According to r2SCAN, Zr2PN (P6_3/mmc, no. 194) has an average volume per atom of 15.2 Å^3/atom.
At the r2SCAN level, Ru2NbSn (I4/mmm) shows an average volume per atom of 16.1 Å^3/atom.
According to r2SCAN, KAtF2 (R-3m, no. 166) has an average volume per atom of 26.8 Å^3/atom.
According to r2SCAN+U, Tl4Cu3F10 (I4/mmm) has an average volume per atom of 15.1 Å^3/atom.
At the r2SCAN level, ScTi2ZnC (P4/mmm) shows an average volume per atom of 15.4 Å^3/atom.
According to r2SCAN, BaInSi (P6_3/mmc, no. 194) has an average volume per atom of 30.6 Å^3/atom.
At the r2SCAN level, Sc2FeRuRh4B2 (P4/mbm, no. 127) shows an average volume per atom of 13.0 Å^3/atom.
At the r2SCAN+U level, SrVSi2O6 (C2/c, no. 15) shows an average volume per atom of 11.8 Å^3/atom.
At the r2SCAN level, AgCuGaF6 (C2/c, no. 15) shows an average volume per atom of 13.6 Å^3/atom.
At the r2SCAN level, HfZrNi4Al2 (P-6m2, no. 187) shows an average volume per atom of 14.3 Å^3/atom.
At the r2SCAN+rVV10 level, C15H19BBr2Fe (P-1, no. 2) shows an average volume per atom of 9.7 Å^3/atom.
According to r2SCAN+rVV10, K2Li2ThTe4 (C2/m, no. 12) has an average volume per atom of 32.6 Å^3/atom.
According to r2SCAN+rVV10, BaEuMgTe3 (Cmcm) has an average volume per atom of 35.4 Å^3/atom.
According to r2SCAN, Y4GaPSe2 (P2/m) has an average volume per atom of 24.3 Å^3/atom.
According to r2SCAN, PdAg7 (Fm-3m, no. 225) has an average volume per atom of 16.9 Å^3/atom.
According to r2SCAN, Ca2AgO2(AsO4) (Cmc2_1, no. 36) has an average volume per atom of 14.5 Å^3/atom.
At the r2SCAN level, SrPd6Al12 (R-3m, no. 166) shows an average volume per atom of 17.2 Å^3/atom.
According to r2SCAN, SrAuSn4 (Cmcm, no. 63) has an average volume per atom of 27.7 Å^3/atom.
According to r2SCAN, Li2CuSbS4 (I-42m, no. 121) has an average volume per atom of 20.6 Å^3/atom.
According to r2SCAN, RbKPtC2 (P3m1, no. 156) has an average volume per atom of 25.1 Å^3/atom.
At the r2SCAN+rVV10 level, Rb2Y2ZrS6 (C2/m, no. 12) shows an average volume per atom of 28.0 Å^3/atom.
According to r2SCAN, La2Pd3PtAl4 (P-4m2, no. 115) has an average volume per atom of 19.7 Å^3/atom.
At the r2SCAN level, Hf3NiCu2Zn3 (P-62m) shows an average volume per atom of 15.4 Å^3/atom.
At the r2SCAN level, BiAuO2 (P2_1/m, no. 11) shows an average volume per atom of 17.5 Å^3/atom.